PBEsol ΔSCF on r2SCAN+rVV10 geometries run on silicon (100) surface in the 2×1 reconstruction with one hydrogen atom bonded to each dimer atom, Cl atom (in Cl3In; bonded to In; one of 2 alike) of reacted InCl3 (inserted into a surface Si-Si bond), adsorbed at an areal density of 0.85/nm² (remark: not checked against measurements; other products may be lower) finished: Cl 2p3/2 binding energy minus that of Cl bonded to In in gaseous InCl3 = -3.22 eV
PBEsol ΔSCF on r2SCAN+rVV10 geometries run on bare Mo(110), Cl atom (in Cl4W; bonded to W, and to Mo of the surface; one of 2 alike) of the adsorbed product of the step WCl5 → WCl4* + Cl*, coverage 0.89 per nm² (remark: not checked against measurements; the product may have lower forms) finished: Cl 2p3/2 core-electron binding energy shift (ΔCEBE) relative to Cl bound to H in an isolated HCl molecule once the adsorbate-free substrate's work function is added = -3.55 eV
r2SCAN ΔSCF on r2SCAN+rVV10 geometries run on TiN(111) with a complete O monolayer at the would-be N positions and 1/3 ML of H bound to O, Cl atom (bonded to B; accepting an H bond from O; one of 3 alike) of intact adsorbed BCl3, adsorbed at an areal density of 1.08/nm² (remark: not checked against measurements; an idealized termination) finished: Cl 2p3/2 core-electron binding energy shift (ΔCEBE) relative to Cl bound to B in an isolated BCl3 molecule once the adsorbate-free substrate's work function is added = -4.07 eV, initial-state Cl 2p3/2 chemical shift referenced to B-bonded Cl in the free BCl3 molecule, after adding the surface's pre-adsorption work function = -2.17 eV, final-state term of ΔBE(Cl 2p3/2) vs. Cl bonded to B in gas-phase BCl3, after adding the work function Φ of the adsorbate-free surface = -1.90 eV
r2SCAN ΔSCF on r2SCAN+rVV10 geometries run on non-crystalline SiO2 carrying 4.1 OH per nm² of surface, Cl atom (bonded to In; one of 2 alike) of intact adsorbed InCl3, adsorbed at an areal density of 0.69/nm² (remark: not checked against measurements; one small patch, and a learned potential made the glass; the surface is metastable, as it has a lower form) finished: Cl 2p3/2 binding energy minus that of Cl bonded to In in gaseous InCl3 = -1.26 eV, initial-state part of BE(Cl 2p3/2) − BE(2p3/2 of In-bonded Cl in InCl3 gas) = -0.73 eV, final-state effect on the Cl 2p3/2 core-electron binding energy shift from Cl bonded to In in gaseous InCl3 = -0.53 eV
RPBE ΔSCF on r2SCAN+rVV10 geometries run on Ru(0001) surface with a 1/4 ML p(2×2) oxygen adlayer in hcp hollow sites, Cl atom (bonded to Ta, and to 2 Ru of the surface) of intact adsorbed TaCl5, adsorbed at an areal density of 0.99/nm² (remark: not checked against measurements) finished: Cl 2p3/2 XPS chemical shift from Cl in the 2.27 Å Cl–Ta bond of gas-phase TaCl5 (work function of the adsorbate-free surface added) = -2.22 eV
PBEsol ΔSCF on r2SCAN+rVV10 geometries run on bare NiAl(110), Cl atom (bonded to P; one of 3 alike) of intact adsorbed PCl3, coverage 1.08 per nm² (remark: not checked against measurements; at best metastable, as a reacted form is lower) finished: Cl 2p3/2 core-electron binding energy shift (ΔCEBE) relative to Cl bound to P in an isolated PCl3 molecule once the adsorbate-free substrate's work function is added = -2.48 eV
r2SCAN ΔSCF on r2SCAN+rVV10 geometries run on bare, unpassivated NiSi(010) (space group No. 62, Pnma setting, b shortest), Cl atom (bonded to Si, and to Ni of the surface) of intact adsorbed SiH3Cl, adsorbed at an areal density of 0.89/nm² (remark: not checked against measurements; the thin slab distorts; the surface is metastable, as it has a lower form; partly dissociated, with a bond stretched by over 18%; at best metastable, as a reacted form is lower) finished: Cl 2p3/2 core-electron binding energy shift (ΔCEBE) relative to Cl bound to Si in an isolated SiH3Cl molecule once the adsorbate-free substrate's work function is added = -3.45 eV, initial-state Cl 2p3/2 chemical shift referenced to Si-bonded Cl in the free SiH3Cl molecule, after adding the surface's pre-adsorption work function = -0.23 eV, final-state term of ΔBE(Cl 2p3/2) vs. Cl bonded to Si in gas-phase SiH3Cl, after adding the work function Φ of the adsorbate-free surface = -3.22 eV
HSE06 ΔSCF on r2SCAN+rVV10 geometries run on β-Si3N4 (0001) facet functionalized with NH2 at 6.0/nm² and NH at 6.0/nm², Cl atom (in Cl2Si; bonded to Si; accepting 2 H bonds from N; one of 2 alike) of the adsorbed product of the step N-H* + N-SiCl3* → (N)2SiCl2* + HCl (earlier: SiCl4 binds at N-H and loses Cl as HCl), adsorbed at an areal density of 0.67/nm² (remark: not checked against measurements; the product may have lower forms) finished: Cl 2p3/2 binding energy minus that of Cl bonded to Si in gaseous SiCl4 = -3.17 eV
PBEsol ΔSCF on r2SCAN+rVV10 geometries run on bare Ir(111), Cl atom (bonded to Mo, and to Ir of the surface; Cl-Mo 2.72 Å, Cl-surface Ir 2.38 Å) of intact adsorbed MoO2Cl2, coverage 0.98 per nm² (remark: not checked against measurements; partly dissociated, with a bond stretched by over 18%; at best metastable, as a reacted form is lower) finished: Cl 2p3/2 core-electron binding energy shift (ΔCEBE) relative to Cl bound to Mo in an isolated MoO2Cl2 molecule once the adsorbate-free substrate's work function is added = -3.14 eV
PBEsol ΔSCF on r2SCAN+rVV10 geometries run on pristine RuAl (110) facet, Cl atom (bonded to Nb, and to Ru of the surface; one of 4 alike) of intact adsorbed NbCl5, adsorbed at an areal density of 1.00/nm² (remark: not checked against measurements; at best metastable, as a reacted form is lower) finished: Cl 2p3/2 XPS chemical shift from Cl in the 2.27 Å Cl–Nb bond of gas-phase NbCl5 (work function of the adsorbate-free surface added) = -2.62 eV
PBEsol ΔSCF on r2SCAN+rVV10 geometries run on pristine AlN (10-10) facet, Cl atom (bonded to Al, and to Al of the surface; one of 2 alike) of intact adsorbed AlCl3, adsorbed at an areal density of 1.08/nm² (remark: not checked against measurements; at best metastable, as a reacted form is lower) finished: Cl 2p3/2 binding energy minus that of Cl bonded to Al in gaseous AlCl3 = -2.13 eV
HSE06 ΔSCF on r2SCAN+rVV10 geometries run on bare amorphous InGaZnO4, Cl atom (in BCl2; bonded to B) of reacted BCl3 (split into BCl2 (on O and Zn) and Cl (on Ga)), coverage 0.86 per nm² (remark: not checked against measurements; one small patch, and a learned potential made the glass; other products may be lower) finished: Cl 2p3/2 binding energy minus that of Cl bonded to B in gaseous BCl3 = -0.93 eV
RPBE ΔSCF on r2SCAN+rVV10 geometries run on clean Co(0001), Cl atom (in BCl; bonded to B) of reacted BCl3 (split into BCl (on Co) and 2 × Cl (on Co)), adsorbed at an areal density of 1.19/nm² (remark: not checked against measurements; other products may be lower) finished: Cl 2p3/2 core-electron binding energy shift (ΔCEBE) relative to Cl bound to B in an isolated BCl3 molecule once the adsorbate-free substrate's work function is added = -2.91 eV
PBEsol ΔSCF on r2SCAN+rVV10 geometries run on hydroxylated α-Al2O3(0001), with 15.3 bridging OH per nm², Cl atom (in BCl; bonded to B) of the adsorbed product of the step O-H* + O-BCl2* → (O)2BCl* + HCl (earlier: BCl3 binds at O-H and loses Cl as HCl), coverage 0.73 per nm² (remark: not checked against measurements; the product may have lower forms) finished: Cl 2p3/2 binding energy minus that of Cl bonded to B in gaseous BCl3 = -2.84 eV
HSE06 ΔSCF on r2SCAN+rVV10 geometries run on surface-hydroxylated bixbyite-structured Y2O3(111) bearing 3.1 bridge-bonded OH per nm², Cl atom (in Cl3Hf; bonded to Hf; accepting an H bond from O) of the adsorbed product of the step O-H* + HfCl4 → O-HfCl3* + HCl, adsorbed at an areal density of 0.52/nm² (remark: not checked against measurements; the product may have lower forms) finished: Cl 2p3/2 binding energy minus that of Cl bonded to Hf in gaseous HfCl4 = -3.13 eV
PBEsol ΔSCF on r2SCAN+rVV10 geometries run on bare, unpassivated (-111) surface of the monoclinic polymorph of HfO2, Cl atom (in Cl3Hf; bonded to Hf) of the adsorbed product of the step HfCl4 → HfCl3* + Cl*, adsorbed at an areal density of 0.76/nm² (remark: not checked against measurements; the product may have lower forms) finished: Cl 2p3/2 binding energy minus that of Cl bonded to Hf in gaseous HfCl4 = -1.77 eV
RPBE ΔSCF on r2SCAN+rVV10 geometries run on clean W(110), Cl atom (in Cl3Mo; bonded to Mo, and to 3 W of the surface) of the adsorbed product of the step MoCl4* → MoCl3* + Cl* (earlier: MoCl5 dissociates at its bond to Cl), adsorbed at an areal density of 0.88/nm² (remark: not checked against measurements; the product may have lower forms) finished: Cl 2p3/2 core-electron binding energy shift (ΔCEBE) relative to Cl bound to H in an isolated HCl molecule once the adsorbate-free substrate's work function is added = -2.82 eV